{"formula": "pyrite PtN2", "case": "under uniaxial strain of +0.75% in the [001] direction", "xc": "r2SCAN", "strain energy [meV per atom]": 1.188, "longitudinal stress in uniaxial tension (+) or compression (−) [GPa]": 5.383}
{"formula": "In2GaAl2N5", "sg": "I-4m2", "xc": "PBEsol", "remark": "without LO-TO splitting", "highest phonon wavenumber at q = 0 (without LO–TO splitting) [1/cm]": 713}
{"formula": "NbMo2Pt", "sg": "P4_2/mmc", "xc": "HSE06", "remark": "doubtful: it includes the strain energy of another functional's geometry", "E_f [eV per atom]": -0.2}
{"formula": "Ti4Ru3Cu", "sg": "Pmmm", "case": "constrained to the Ti4Co3Cu lattice", "xc": "optB88-vdW", "D(E) averaged from about 0.2 eV below to about 0.2 eV above EF [states/eV per atom]": 0.601}
{"formula": "RbKCaPbO4", "sg": "P2/m", "xc": "r2SCAN", "hole effective mass (harmonic mean over directions) [m₀]": 1.409, "largest normal-mode wavenumber at the simulation cell's Brillouin-zone center [1/cm]": 460.2, "alloy formation enthalpy from the P2/m parent compounds K2CaPbO4 and Rb2CaPbO4 [meV per atom]": 17.73}
{"formula": "TaMoSi2P2", "sg": "P4mm", "xc": "PET-OMAD-S (machine-learned potential)", "compression modulus [GPa]": 185}
{"formula": "Cu3Au-type Mn3Ge", "case": "under biaxial strain of -2% in the (001) plane", "xc": "HSE06", "remark": "doubtful", "strain energy [meV per atom]": 5.233, "mean in-plane normal stress in the tension-positive convention [GPa]": -2.421}
{"formula": "SrCaCu2Ga2", "sg": "P-3m1", "xc": "PBEsol", "E_f [eV per atom]": -0.3}
{"formula": "Mg2V2O7", "sg": "C2/m", "case": "-1.5% biaxial strain in the (100) plane", "xc": "LDA", "calculated minimum direct band gap [eV]": 2.732}
{"formula": "AuC2N3", "sg": "Cmcm", "xc": "rev-vdW-DF2", "conduction-band effective mass [m₀]": 0.27}
{"formula": "Ir5In", "sg": "P-62m", "case": "on the lattice of Pt5In", "xc": "LDA", "D(E) averaged from about 0.2 eV below to about 0.2 eV above EF [states/eV per atom]": 0.943}
{"formula": "ZnSi", "sg": "R-3m", "case": "on the lattice of ZnAl", "xc": "r2SCAN", "ρ0λ along c [10⁻¹⁶ Ω m²]": 6.115}
{"formula": "La2Mn2O3Te2", "sg": "I4/mmm", "xc": "PBEsol", "remark": "without LO-TO splitting", "highest phonon wavenumber at q = 0 (without LO–TO splitting) [1/cm]": 426}
{"formula": "Si5CGe4", "sg": "I-4m2", "xc": "LDA", "lowest zone-center optical phonon frequency (negative if imaginary) [1/cm]": 80.11}
{"formula": "TaVWSi6", "sg": "Fmm2", "xc": "rSCAN", "D(E) averaged from about 0.2 eV below to about 0.2 eV above EF [states/eV per atom]": 0.287}
{"formula": "CaZn2As2", "sg": "P-3m1", "xc": "LDA", "hole effective mass (harmonic mean over directions) [m₀]": 0.137}
{"formula": "PdTeO3", "sg": "P2_1/m", "case": "+1% equibiaxial strain in (001), other strain components zero", "xc": "r2SCAN+rVV10", "remark": "without LO-TO splitting", "highest phonon wavenumber at q = 0 (without LO–TO splitting) [1/cm]": 706}
{"formula": "Sr2SnPbO6", "sg": "Cm", "xc": "SevenNet-l3i5+D3(BJ) (machine-learned potential)", "compression modulus [GPa]": 98}
{"formula": "PtRhCuAl", "sg": "P42/mmc", "xc": "HSE06", "average volume per atom [Å3/atom]": 13}
{"formula": "Ag10PtAu", "sg": "Fmmm", "xc": "LDA", "D(E) averaged from about 0.4 eV below to about 0.4 eV above EF [states/eV per atom]": 0.285}
{"formula": "Ga3As2Sb", "sg": "P31m", "xc": "TASK", "calculated minimum direct band gap [eV]": 0.535}
{"formula": "Ca3Sc2O6", "sg": "I4/mmm", "case": "at 6 GPa", "xc": "GW (G0W0@r2SCAN)", "calculated Eg [eV]": 4.8}
{"formula": "ordered Ge0.5Si2.5N4", "sg": "F-43m", "case": "+1.6% strain along the [111] axis, no transverse cell relaxation", "xc": "RS-DDH", "calculated minimum direct band gap [eV]": 5.048}
{"formula": "HfZr2VN2", "sg": "Amm2", "xc": "r2SCAN", "a [Å]": 3.182, "unit cell dimension b [Å]": 7.719, "unit cell dimension c [Å]": 7.072, "density [g/cc]": 8.410, "average nearest-neighbour interatomic distance [Å]": 2.136, "average distance between V and its 3 nearest neighbours [Å]": 2.035}